- As₃In₆PSb₂ (space group Pmm2, no. 25): PBEsol+D3 ΔHf -0.13 eV per atom
- N₂VW (space group P3m1, no. 156): DFT (r2SCAN) ΔHf -0.61 eV per atom
- ordered ScIn₀.₅Ga₀.₅Se₃ (space group P3̄m1, no. 164): DFT-PBE ΔHf -0.90 eV per atom
- La₂O₇TiZr (space group Cmc2₁, no. 36): DFT-PBEsol ΔHf -3.50 eV per atom